Calculations on ordered ScIn₀.₅Ga₀.₅O₃ (P-6m2) with LDA yield a volume of 12 Å³/atom. With PBEsol, we obtain for zinc-blende AlP (F-43m) a volume of 21 Å³/atom. With PBEsol, we obtain for tungsten(IV) oxide (P4₂/mnm) (on the lattice of SnO2) a density of states within about 0.2 eV of the Fermi level of 0.830 states/eV per atom. With PET-OMat-S (machine-learned potential), we obtain for Pb₂CoLi₆ (P-62m) a shear modulus (Hill average) of 14.11 GPa, a Young's modulus (Hill average) of 37.03 GPa, an elastic constant C11 of 54.16 GPa, an elastic constant C12 of 22.20 GPa, an elastic constant C13 of 2.55 GPa and an elastic constant C33 of 148.3 GPa.